Ga4N3P, (11-20)-oriented slab, thickness ≈ 8 Å, indices referred to the ordered cell / BEEF-vdW / ionization energy 5.14 eV
scheelite-type KTcO4 (I41/a), (001) surface, 9.4 Å film / DFT-HSE06 / ionization energy 8.76 eV